DFT results

[PBEsol + defect scattering theory] AlNb₃ (space group Pm-3n), niobium vacancy (remark: not checked against measurements; the lattice has imaginary phonons in one or more functionals; may not be converged with the cell's size): specific residual resistivity (dilute limit) = 20.7 μΩ cm per at.%